Computed values

r²SCAN+rVV10 run on one CH4 molecule on free-standing monolayer h-BN with a ten-atom hole (two fused rings) whose 8 rim atoms each carry one H, at the saddle point for crossing the sheet, with one of the relaxed defect's two inequivalent sides defined as upper finished: harmonic wavenumber of the guest with the sheet held still (highest mode) = 3208 cm-1, harmonic wavenumber of the guest with the sheet held still (2nd highest mode) = 3164 cm-1, harmonic wavenumber of the guest with the sheet held still (3rd highest mode) = 3142 cm-1, harmonic wavenumber of the guest with the sheet held still (4th highest mode) = 3045 cm-1, harmonic wavenumber of the guest with the sheet held still (5th highest mode) = 1557 cm-1, harmonic wavenumber of the guest with the sheet held still (6th highest mode) = 1545 cm-1